DFT results

crystal & space group & case & theory & theoretical E$_{g}$ [eV] & lab value \\
\hline
orthorhombic GeSi$_{2}$Sn & Fmm2 & at 1 GPa & ωB97X & 4.32 & - \\
tetragonal As$_{4}$BeGe$_{2}$Mg & I$\bar{4}$ & - & DFT-HSE06 & 1.28 & - \\
monoclinic PbSSe$_{3}$Sn$_{2}$Zn & Cm & - & DFT-r2SCAN & 1.05 & - \\
rhombohedral potassium niobium oxide (KNbO$_{3}$) & R$\bar{3}$ & - & MN15-L & 4.65 & - \\
Sc2H2ClBr3 & P3m1 & - & DFT-PBEsol & 2.62 & - \\
trigonal Se & P3121 & +1.5% uniaxial strain along [1-100] & MS-B86bl & 1.58 & unstrained Se (P3121): band gap = 1.8 eV (0 K) \\
orthorhombic Ca$_{4}$F$_{4}$SSe & Cmmm & - & DFT (LDA) & 2.77 & - \\
Li2CuAs & F-43m & - & DFT-HSE06 & 1.49 & - \\
tetragonal francium gallium oxide (FrGaO$_{2}$) & I$\bar{4}$2d & on the lattice of FrInO2 & DFT-PBEsol & 1.70 & - \\
orthorhombic lanthanum copper silicide (La$_{2}$CuSi) & Amm2 & - & DFT-PBEsol & 0.00 & - \\
monoclinic Ta-Nb compound TaNb$_{3}$ & P2/m & on the lattice of TaMo3 & DFT-r2SCAN & 0.00 & - \\
tetragonal AuIn$_{3}$P$_{2}$Te$_{2}$ & P$\bar{4}$m2 & - & HISS+SOC & 0.40 & - \\